{"compound": "epsilon-Fe2N-type W₂C", "system": "Au_W center, 1 of 18 replaced", "method": "vdW-DF-C09", "remark": "doubtful: it includes the strain energy of another functional's geometry", "substitution energy [eV]": 2.7}
{"compound": "Y₂Pd₄ZnSi₃", "space_group": "P-4m2", "system": "Cd_Zn center, 1 of 4 replaced", "method": "HSE06 hybrid DFT", "remark": "doubtful: it includes the strain energy of another functional's geometry", "substitution energy [eV]": 0.8}
{"compound": "FrMnBr₃", "space_group": "P6₃/mmc", "system": "S_Br center, 1 of 18 replaced", "method": "MS0", "remark": "not the ground state; doubtful: it includes the strain energy of another functional's geometry", "substitution energy [eV]": 1.6}
{"compound": "Nb5Ir4Zn", "space_group": "P4/mmm", "system": "Ta substituting for Nb (site 2 of 3), 1 in 20", "method": "GGA-PBEsol", "substitution energy [eV]": -0.1}
{"compound": "Ga2PAs", "space_group": "Pm", "system": "Sn substituting for P (site 1 of 4), 1 in 8", "method": "GGA-PBEsol", "substitution energy [eV]": 1.7}
{"compound": "NbPtSi", "space_group": "Pnma", "system": "Cu substituting for Pt, 1 in 8", "method": "HSE06 hybrid DFT", "remark": "doubtful: it includes the strain energy of another functional's geometry", "substitution energy [eV]": 1.3}
{"compound": "LaTlI", "system": "Sr substituting for La in a sheet, 1 in 8", "method": "HSE06 hybrid DFT", "remark": "doubtful: a reported test of magnetic order or of stability may not show what is said of it", "substitution energy [eV]": 0.3}
{"compound": "Ga8P3As4Sb", "space_group": "Pm", "system": "Sn substituting for As (site 2 of 4), 1 in 8", "method": "PET-OMat-S+D3(BJ) (machine-learned potential)", "substitution energy [eV]": 1.4}
{"compound": "Si₃CGe₂", "space_group": "C222₁", "system": "B_C center, 1 of 4 replaced", "method": "PET-OMAD-S (machine-learned potential)", "substitution energy [eV]": -0.3}
{"compound": "ordered Sn₀.₁₂₅Ge₀.₁₂₅Si₀.₇₅", "space_group": "Pmm2", "system": "P_Ge center, 1 of 4 replaced", "method": "HSE06 hybrid DFT", "remark": "doubtful", "substitution energy [eV]": 0.5}
{"compound": "Ir₅Rh", "space_group": "Amm2", "system": "Ag_Rh center, 1 of 6 replaced", "method": "HSE06 hybrid DFT", "substitution energy [eV]": 1.4}
{"compound": "Co₇Si", "space_group": "Fm-3m", "system": "Sb_Si center, 1 of 4 replaced", "method": "SevenNet-0 (machine-learned potential)", "substitution energy [eV]": 1.7}